With DFT (PBEsol), we obtain for WMo5N6 (C2/m) (+3% uniaxial strain along [001]) a length of lattice vector a of 14.59 Å, a b of 2.809 Å, a c-axis lattice parameter of 5.835 Å, a calculated density of 10.38 g cm⁻³, a mean nearest-neighbour (NN) spacing of 2.173 Å and a shortest W–X distance (X in the first shell) of 2.168 Å.
With PBE+D3(BJ), we obtain for NbS7SeTa3 (#156) (+3% (0001) biaxial strain) a length of lattice vector a of 3.418 Å, a c-axis lattice parameter of 23.20 Å, a calculated density of 6.644 g cm⁻³, a mean nearest-neighbour (NN) spacing of 2.500 Å, a shortest Se–X distance (X in the first shell) of 2.610 Å and a maximum first-shell Se–neighbour separation r_max of 2.610 Å.
With DFT (PBE), we obtain for BiC2GaTi4 (#187) (-0.75% uniaxial strain parallel to [0001]) a length of lattice vector a of 3.191 Å, a c-axis lattice parameter of 13.51 Å, a calculated density of 6.886 g cm⁻³, a mean nearest-neighbour (NN) spacing of 2.339 Å, a shortest Ga–X distance (X in the first shell) of 2.845 Å and a maximum first-shell Ga–neighbour separation r_max of 3.191 Å.
With PBE+U, we obtain for MnO4Rb4 (#2) a length of lattice vector a of 6.783 Å, a b of 7.071 Å and a c-axis lattice parameter of 9.585 Å.